Simulation summary

NbYO₄ [P2₁] was studied in DFT-PBE (remark: doubtful: it includes the strain energy of another functional's geometry), where its enthalpy of formation equals -3.06 eV per atom.
Within RPBE, Bi₄NaO₆I [P6/mmm] is found to have a calculated bandgap energy of 2.00 eV.
Within DFT-PBEsol, the HfO₂ (010) surface [P2₁2₁2] (10.3 Å film) is found to have a surface energy σ of 2.95 J/m2.
AlZr₂HfC₄ [Pmmm] was studied in DFT (LDA) (remark: doubtful: it includes the strain energy of another functional's geometry), where its enthalpy of formation equals -0.47 eV per atom.
Within GFN1-xTB (tight binding), GeSi5 [C2/m] is found to have an incompressibility of 84 GPa.
Within DFT-PBEsol, the (100) surface of La2Si3N4O3 [P-421m] (11.7 Å film) is found to have a calculated Eg (direct) of 1.946 eV.
Within DFT-r2SCAN, the Ru₃Ta (111) surface [Pm-3m] (8.9 Å film) is found to have an average DOS within approximately ±0.2 eV of the Fermi level of 0.999 states/eV per atom.
Within DFT-PBE, Te substituting for As in Nb4AsP3 [Pmm2] (1 in 4) is found to have a lattice parameter a of 3.374 Å, a unit-cell parameter b of 3.401 Å, a lattice parameter c of 11.58 Å, a ⟨dNN⟩ (dopant site, 6-fold coordination) of 2.704 Å and a volume change per atom of 1.336 %.
Within DFT-PBEsol, a neutral Zr-on-Te antisite in ZrLi₂TeO₆ [R3] (40-atom cell) is found to have a calculated widest DOS gap near the Fermi level EF of 2.825 eV and a calculated energy gap between occupied and unoccupied states of 0.000 eV. In the lab, undoped ZrLi2TeO6 (R3) shows a band gap of 4.06 eV.
Within DFT-PBE, the AgO₄I (110) surface [I-42m] (14.7 Å film) is found to have an electron affinity (EA) of 6.53 eV.
The (100) surface of SrNi2Ge2 [I4/mmm] (6.3 Å film) was studied in DFT-PBEsol (remark: doubtful: it includes the strain energy of another functional's geometry), where its surface energy σ equals 1.17 J/m2.
Al₆AsPN₄ [Cm] was studied in DFT (LDA) (remark: doubtful: it includes the strain energy of another functional's geometry), where its enthalpy of formation equals -1.29 eV per atom.
Neutral interstitial Sc in ScMg₄RbAs₄ [P2/m] (30-atom cell) was studied in DFT-PBEsol (remark: doubtful), where its total spin magnetic moment of the cell equals 0.227 Bohr magnetons and its highest spin moment of any atom equals 0.055 Bohr magnetons.
A two-dimensional crystal of Sb₂S₃ [R-3m] (2 layers) was studied in PBE+D3(BJ), where its IP equals 5.62 eV.
Within DFT-PBEsol, Co9S8 [I4/mmm] is found to have an average DOS within approximately ±0.4 eV of the Fermi level of 0.397 states/eV per atom.
Within DFT-PBE, the Pt₂TiZrSi₂ (100) surface [Pmn2₁] (7.7 Å film) is found to have a surface energy σ of 2.20 J/m2.